Simulation summary

According to DFT (PBEsol), the neutral C vacancy (V_C) in CSi3 (P3m1) (36-atom cell) has a mean radial shift ⟨Δr⟩ of the defect's first neighbours (negative if inward) of -0.235 Å and a max. displacement of host atoms of 1.484 Å.

At the r2SCAN meta-GGA level, the neutral N vacancy (V_N) (next to 6 W) in MoN3W2 (P-6m2) (24-atom cell) shows a mean radial shift ⟨Δr⟩ of the defect's first neighbours (negative if inward) of -0.030 Å and a max. displacement of host atoms of 0.044 Å.